We ran SOGGA on Cu2Zr2SiGeAs2 (space group P-4m2) and found that its ΔH_mix relative to ZrCuGeAs (P4/nmm) and ZrCuSiAs (P4/nmm) is 2.320 meV per atom.

We ran GGA-PBEsol on Cu4Zr4SiGe3As4 (space group I-42m) and found that its ΔH_mix relative to ZrCuGeAs (P4/nmm) and ZrCuSiAs (P4/nmm) is 1.884 meV per atom.